Formula, Case, Theory, Remark, Result
"InGaZnO4 (amorphous, low density, 5.53 g/cm³)", "O atom (neighbours Ga at 1.83 Å (which has 4 O), Zn at 1.90 Å (4 O), Zn at 1.92 Å (5 O); 2.51 Å from the defect) at interstitial H (charge 0; as H on metal; nearest metals Zn at 1.8 Å, Zn at 1.8 Å, Zn at 2.5 Å, Zn at 2.6 Å and Ga at 2.8 Å)", r²SCAN, a learned potential made the glass; the structure isn't a minimum in HSE06; this form is never the stable one in HSE06, Ns↑ − Ns↓ in the atom's PAW sphere 0.002 electrons; p component of the local spin magnetization in the PAW sphere 0.064 electrons
"In-Ga-Zn oxide (amorphous, 2:1:2 metal atomic ratio)", "In atom (neighbours O at 2.05, 2.13, 2.17, 2.17 and 2.33 Å; nearest metal Ga at 2.99 Å; 4.63 Å from the defect) at an O vacancy holding one H (charge 0; as H on metal; the missing O was bonded to 3 In and 1 Ga; nearest metals Ga at 1.8 Å, In at 2.4 Å, In at 2.5 Å, In at 2.6 Å and Ga at 3.4 Å)", r²SCAN, a learned potential made the glass; it may ionize in a larger cell; this form is never the stable one in HSE06, Ns↑ − Ns↓ in the atom's PAW sphere 0.006 electrons; p component of the local spin magnetization in the PAW sphere 0.000 electrons; d-projected spin population within the atomic PAW sphere 0.000 electrons
"In-Ga-Zn oxide (amorphous, 1:1:2 metal atomic ratio)", "O atom (neighbours Ga at 1.91 Å (which has 4 O), Zn at 2.00 Å (4 O), Zn at 2.03 Å (4 O), In at 2.27 Å (4 O); 2.77 Å from the defect) at an O vacancy (charge +1; the missing O was bonded to 1 In and 2 Zn; nearest metals Zn at 2.0 Å, Zn at 2.3 Å, In at 2.3 Å, Ga at 3.3 Å and Ga at 3.5 Å)", HSE06 on r2SCAN geometries, a learned potential made the glass; it may ionize in a larger cell; this form is never the stable one in HSE06, Ns↑ − Ns↓ in the atom's PAW sphere 0.014 electrons; p component of the local spin magnetization in the PAW sphere 0.030 electrons
"In-Ga-Zn oxide (amorphous, 1:3:6 metal atomic ratio)", "Zn atom (neighbours O at 1.86, 1.91 and 1.93 Å; nearest metal Ga at 3.03 Å; 2.18 Å from the defect) at an O vacancy (charge +1; the missing O was bonded to 1 In, 2 Ga and 1 Zn; nearest metals Ga at 1.7 Å, Zn at 2.2 Å, In at 2.6 Å, Ga at 2.8 Å and Ga at 3.1 Å)", LAK on r2SCAN geometries, a learned potential made the glass; this form is never the stable one in HSE06, Ns↑ − Ns↓ in the atom's PAW sphere 0.003 electrons; p component of the local spin magnetization in the PAW sphere 0.010 electrons; d-projected spin population within the atomic PAW sphere 0.009 electrons
amorphous Ga-Zn mixed oxide with a molar Ga-to-Zn ratio of 1:5, "O atom (neighbours Ga at 1.85 Å (which has 3 O), Zn at 1.96 Å (4 O), Zn at 2.02 Å (4 O); 2.94 Å from the defect) at an O vacancy (charge +1; the missing O was bonded to 1 Ga and 2 Zn; nearest metals Ga at 1.7 Å, Zn at 1.9 Å, Zn at 2.3 Å, Zn at 3.3 Å and Zn at 3.6 Å)", r²SCAN, a learned potential made the glass; the structure isn't a minimum in HSE06; this form is never the stable one in HSE06, Ns↑ − Ns↓ in the atom's PAW sphere 0.004 electrons; p component of the local spin magnetization in the PAW sphere 0.049 electrons
amorphous Ga-Zn mixed oxide with a molar Ga-to-Zn ratio of 5:1, "Ga atom (neighbours O at 1.81, 1.86 and 1.87 Å; H at 1.65 Å; nearest metal Ga at 2.72 Å; 1.65 Å from the defect) at an O vacancy holding one H (charge 0; as H on metal; the missing O was bonded to 2 Ga and 1 Zn; nearest metals Ga at 1.8 Å, Zn at 2.0 Å, Ga at 2.2 Å, Ga at 2.6 Å and Ga at 2.8 Å)", HSE06 on r2SCAN geometries, a learned potential made the glass; this form is never the stable one in HSE06, Ns↑ − Ns↓ in the atom's PAW sphere 0.004 electrons; p component of the local spin magnetization in the PAW sphere 0.018 electrons; d-projected spin population within the atomic PAW sphere 0.004 electrons
amorphous In-Ga mixed oxide with a molar In-to-Ga ratio of 1:1, "In atom (neighbours O at 2.08, 2.08, 2.09, 2.10 and 2.26 Å; nearest metal Ga at 3.29 Å; 6.06 Å from the defect) at an O vacancy holding one H (charge 0; as H on metal; the missing O was bonded to 2 In and 1 Ga; nearest metals Ga at 1.8 Å, In at 2.3 Å, In at 2.6 Å, In at 3.7 Å and In at 3.7 Å)", r²SCAN, a learned potential made the glass; it may ionize in a larger cell; this form is never the stable one in HSE06, Ns↑ − Ns↓ in the atom's PAW sphere 0.004 electrons; p component of the local spin magnetization in the PAW sphere 0.001 electrons; d-projected spin population within the atomic PAW sphere 0.000 electrons
amorphous Ga-Zn mixed oxide with a molar Ga-to-Zn ratio of 2:1, "O atom (neighbours Ga at 1.82 Å (which has 3 O), Ga at 1.88 Å (4 O), Zn at 2.01 Å (4 O); 1.62 Å from the defect) at an O vacancy (charge +1; the missing O was bonded to 3 Ga; nearest metals Ga at 1.5 Å, Ga at 2.2 Å, Ga at 2.6 Å, Zn at 3.3 Å and Ga at 3.3 Å)", LAK on r2SCAN geometries, a learned potential made the glass; this form is never the stable one in HSE06, Ns↑ − Ns↓ in the atom's PAW sphere 0.006 electrons; p component of the local spin magnetization in the PAW sphere 0.052 electrons